First-principles data

Formula & Space group & System & Theory & Remark & Result \\
\hline
Ir & Fm-3m & Ir-site Cr at the (111) ISF & r2SCAN meta-GGA & not checked against measurements & E_seg at the site nearest the fault plane, negative for binding -0.153 eV \\
Hf0.5Zr0.5O2 (polar orthorhombic Pca2₁) doped with Ba on 3.12% of the cation sublattice and charge-balanced by vacancies on 1.56% of O sites & - & (111) film, +2% biaxial strain, Zr16Hf15BaO63 SQS cell, single domain, axis 1 = long axis, axis 3 ∥ P (fluorite reference) & DFT-LDA & not checked against measurements & elastic stiffness constant C44 82 GPa; elastic stiffness constant C55 74 GPa; elastic stiffness constant C66 107 GPa \\
amorphous phase of InGaZnO4 (270 K/ps quench) & - & Zn atom (bonded to 4 O; 3.92 Å from the defect) at an O vacancy (charge +2; the missing O was bonded to 1 In and 2 Ga; nearest metals Ga at 2.1 Å, In at 2.2 Å, Ga at 2.4 Å, Zn at 3.0 Å and Ga at 3.0 Å) & r2SCAN meta-GGA & not checked against measurements; a learned potential made the glass; includes a lasting rearrangement of the glass; without the cell's charged background, about 0.2 eV higher per unit of positive charge; with the core hole its sign may differ & initial-state Zn 1s core-level shift (CLS) from the mean Zn binding energy in the defect-free film 0.12 eV; Zn 1s BE shift (initial state only, same atom, defective minus pristine) 0.01 eV \\
solid Sn(C14H22N2) & - & molecular crystal, space group Cmcm, 2 formula units per primitive cell & rev-vdW-DF2 & this method missed its lab check on differences between like compounds; melting and decomposition are ignored; this method overstates metal-organics' vapor pressures, on average over tenfold; this functional's sublimation energies depend on the pseudopotentials & log10(p_vap/Pa) at 25 °C -3.6; log10(p_vap/Pa) at 100 °C 0.3; log10(p_vap/Pa) at 150 °C 2.0; log10(p_vap/Pa) at 200 °C 3.4; temperature giving 1 Torr saturation vapor pressure over the solid 426 K \\
gaseous VEtCl3 & - & name: trichloro(ethyl)vanadium & ωB97M-V without VV10//ωB97X-D3(BJ) & not checked against measurements & isotropic static electronic polarizability 16.0 Å3 \\
bare Co(0001) & - & reaction Ru(tmm)(CO)3 → Ru(tmm)(CO)2* + CO* (Ru(tmm)(CO)3 = tricarbonyl(trimethylenemethane)ruthenium) at a full inhibitor layer of aniline (bound by aniline → C6H6N* + ½ H2; 2.0 per nm²), 1.47 nm² cell & r2SCAN+rVV10 & the inhibitors move aside, over an unknown barrier & reacting Ru-C distance at the transition state 2.88 Å; reacting Ru-Co distance at the transition state 2.54 Å; reacting C-Co distance at the transition state 2.94 Å \\
P42/nmc tetragonal ZrO2, Yb on 18.8% of cation sites, compensating O vacancies on 4.69% of O sites & - & zero external stress, random alloy modelled by one Zr26Yb6O61 SQS & HSE06 on r2SCAN+rVV10 geometries & not checked against measurements; nearer to cubic than to tetragonal; 4f levels left out & computed E_gap (counting any defect levels) 5.40 eV \\
amorphous Si3N4 surface with 4.3 NH2 nm⁻² and 4.3 NH nm⁻² & - & reaction Mo(cht)(CO)3 → Mo(cht)(CO)2* + CO (Mo(cht)(CO)3 = tricarbonyl(cycloheptatriene)molybdenum), lateral cell area 1.16 nm², under 10 Pa of gas & transition-state theory on ωB97M-V//r2SCAN+rVV10 & not checked against measurements; its edge-sharing tetrahedra may be unusually reactive; one patch of a glass that a learned potential made; the slab has a lower form & E_a,des of the gaseous product at 250 °C (Arrhenius) 0.09 eV; log10 k_des (k_des in s⁻¹) for the gaseous product at 250 °C 12.8 \\